compound; symmetry; functional; remark; electron effective mass [m_0]
K₂Sn₂TeSe₅; P1; GGA-PBEsol; doubtful: it relaxed to a cell whose proportions differ from the given one's by over 8%; 0.49
Ca₄TaNbN₆ (calcium tantalum niobium nitride); C2; optB88-vdW; -; 0.36
KLaTi₂O₆ (potassium lanthanum titanium oxide); C2/m; r²SCAN; doubtful; 1.64
RbCsAg₂Au₂P₂; C2; AM05; -; 0.21